Calculated properties

PBEsol predicts that an atomically thin sheet of GaTlSSe (remark: doubtful) has an ionisation energy of 5.03 eV.

SevenNet-l3i5 (machine-learned potential) predicts that PtNi3Al4 in Pm has a G_Hill of 50.75 GPa and a VRH Young's modulus of 138.0 GPa.

MACE-MPA-0 (machine-learned potential) gives HfZrBa2O6 in P4/mmm an average volume per atom of 15.1 Å3/atom.

PBEsol gives MoTi4N5 in C2/m (-3% biaxial strain in (001), no Poisson relaxation) a calculated VBM–CBM gap of 0.00 eV.